tetragonal ZnGeP2(100) on top of cubic GaP(100), lattice match 2
functional: r2SCAN+rVV10 with HSE06 band edges
valence band offset of ZnGeP2 with respect to GaP: 0.103 eV
conduction band offset of ZnGeP2 with respect to GaP: -0.242 eV

cubic SrMg(110)/cubic ZnS(110)
functional: r2SCAN+rVV10 with HSE06 band edges
remark: this method failed a lab check: a barrier's change between two metals on one substrate
n-type Schottky barrier: 1.36 eV
p-type Schottky barrier: 2.05 eV